Simulation summary

free-standing (010) slab of polar orthorhombic (Pca21) ZrO$_{2}$ with 8 cation layers, polar c axis, optimized in-plane lattice constants, as-cut surface areas used, unpassivated by r2SCAN+rVV10 (remark: not checked against measurements) => avg. cation Bader charge, cation layer no. 1 from surface, avg. of both faces 2.58 e, avg. cation Bader charge, cation layer no. 2 from surface, avg. of both faces 2.67 e, avg. cation Bader charge, cation layer no. 3 from surface, avg. of both faces 2.68 e, avg. cation Bader charge, cation layer no. 4 from surface, avg. of both faces 2.68 e
a free-standing (-101) film of 8 cation layers cut from monoclinic (P21/c) Hf0.5Zr0.5O2, Hf and Zr in alternate planes, with 1 × (O replaced by 2 Cl) on each face per 35 Å² cell by r2SCAN+rVV10 (remark: not checked against measurements) => avg. cation Bader charge, cation layer no. 1 from surface, avg. of both faces 2.59 e, avg. cation Bader charge, cation layer no. 2 from surface, avg. of both faces 2.67 e, avg. cation Bader charge, cation layer no. 3 from surface, avg. of both faces 2.66 e, avg. cation Bader charge, cation layer no. 4 from surface, avg. of both faces 2.66 e
free-standing (101) slab of polar orthorhombic (Pca21) HfO$_{2}$ with 8 cation layers, bulk P along [001], H$_{2}$O surface density of 1 per 36 Å² on each of the two faces by r2SCAN+rVV10 (remark: not checked against measurements; it may have no barrier to the lower form; only metastable) => layer-averaged cation Bader charge (cation layer 1, numbered from the positive face of the polarisation) 2.62 e, layer-averaged cation Bader charge (cation layer 2, numbered from the positive face of the polarisation) 2.65 e, layer-averaged cation Bader charge (cation layer 3, numbered from the positive face of the polarisation) 2.66 e, layer-averaged cation Bader charge (cation layer 4, numbered from the positive face of the polarisation) 2.66 e, layer-averaged cation Bader charge (cation layer 5, numbered from the positive face of the polarisation) 2.66 e, layer-averaged cation Bader charge (cation layer 6, numbered from the positive face of the polarisation) 2.67 e